Simulation summary

formula	space group	system	functional	remark	result
Mn2Fe3W(PO4)6	R3	-	r2SCAN+U	-	bulk modulus B 139 GPa
Li$_2$SrSnO$_4$(001) surface	I$\bar{4}$2m	-	r²SCAN	may be polar	surface energy γ 1.83 J/m2
InGaO$_3$ II(21$\bar{3}$0) surface	-	-	r²SCAN	-	surface energy γ 1.36 J/m2
delafossite CuInO$_2$	R$\bar{3}$m	-	HSE	-	theoretical VBM–CBM gap 1.71 eV
Ag4Zn3	I4/mmm	-	r2SCAN+rVV10	-	shear elastic modulus 32 GPa; Young's modulus 87 GPa
Cs$_6$K$_3$AlSb$_4$	P6$_3$/mmc	-	r2SCAN+rVV10	-	E$_f$ -0.64 eV atom⁻¹
Nd$_4$Mg$_3$Co$_2$	P2/m	compare: elements	RPBE	4f moments left out	highest RPBE on-site magnetic moment 0.56 μ_B
Sc2O2S	P63/mmc	-	the study of doping limits (r2SCAN, against HSE06's band edges)	-	n-type pinning energy below the CBM -0.51 eV; E$_{pin}$(p-type) − E$_{VBM}$ 0.03 eV
Cu$_2$BeGeTe$_4$	I$\bar{4}$	-	HSE06+D3	-	theoretical direct gap E$_g$^dir 1.23 eV; theoretical SOC-corrected band gap 0.65 eV; ρ 6.12 g/cm3; formation energy with respect to competing phases -10 meV per atom
CaCl2-type CaBr$_2$	-	-	r2SCAN+rVV10	-	theoretical VBM–CBM gap 5.09 eV
Cs$_{10}$BiAsS$_8$Cl$_4$(100) surface	Imm2	-	r²SCAN	-	surface energy γ 0.22 J/m2
BaSrO$_2$	R$\bar{3}$m	Cl interstitial	r²SCAN	-	change in total magnetic moment of the cell on adding one Cl atom 1 μ_B